- Cu5S2Cl3 in Cm: DFT (r2SCAN) width of the clear window above the lowest plasmon 0.32 eV, width of the hyperbolic range of photon energy 0.08 eV, chroma C* 4, lightness L* 32, redness a* -2, yellowness b* 4
- Hf11Mg4N16 in I4/mmm: DFT (r2SCAN) width of the clear window above the lowest plasmon 0.32 eV, width of the hyperbolic range of photon energy 0.23 eV, chroma C* 11, lightness L* 41, redness a* 7, yellowness b* -9
- WK6Rb6O6 in R-3: DFT (r2SCAN) width of the clear window above the lowest plasmon 2.67 eV, width of the hyperbolic range of photon energy 0.00 eV, chroma C* 50, lightness L* 38, redness a* 36, yellowness b* 35
- NbSrO3 in Imma: DFT (r2SCAN) width of the clear window above the lowest plasmon 2.75 eV, width of the hyperbolic range of photon energy 0.00 eV, chroma C* 84, lightness L* 60, redness a* 50, yellowness b* 67
- Mg2NiGa in F-43m: DFT (r2SCAN) width of the clear window above the lowest plasmon 0.00 eV, width of the hyperbolic range of photon energy 0.00 eV, chroma C* 5, lightness L* 83, redness a* -5, yellowness b* 2
- Sc4Ca2O7 in P-1: DFT (r2SCAN) width of the clear window above the lowest plasmon 3.03 eV, width of the hyperbolic range of photon energy 0.00 eV, chroma C* 52, lightness L* 42, redness a* 33, yellowness b* 40
- TiMgON in P4/mmm: DFT (r2SCAN) width of the clear window above the lowest plasmon 0.00 eV, width of the hyperbolic range of photon energy 0.38 eV, chroma C* 46, lightness L* 62, redness a* 24, yellowness b* 39
- BaK3Si8 in P6/mmm: DFT (r2SCAN) width of the clear window above the lowest plasmon 0.19 eV, width of the hyperbolic range of photon energy 0.65 eV, chroma C* 25, lightness L* 46, redness a* 17, yellowness b* -18
- Zr6Mg2CN7 in Fm-3m: DFT (r2SCAN) width of the clear window above the lowest plasmon 0.00 eV, width of the hyperbolic range of photon energy 0.00 eV, chroma C* 37, lightness L* 47, redness a* 36, yellowness b* 8
- Ba6O5 in P4/mmm: DFT (r2SCAN) width of the clear window above the lowest plasmon 0.00 eV, width of the hyperbolic range of photon energy 0.00 eV, chroma C* 16, lightness L* 40, redness a* 13, yellowness b* 8
- Ta4Sr3KO12 in Im-3: DFT (r2SCAN) width of the clear window above the lowest plasmon 3.05 eV, width of the hyperbolic range of photon energy 0.00 eV, chroma C* 93, lightness L* 59, redness a* 54, yellowness b* 75
- Cu2Nd14P6S7 in R-3m: DFT (r2SCAN) width of the clear window above the lowest plasmon 0.00 eV, width of the hyperbolic range of photon energy 0.00 eV, chroma C* 20, lightness L* 46, redness a* -6, yellowness b* -19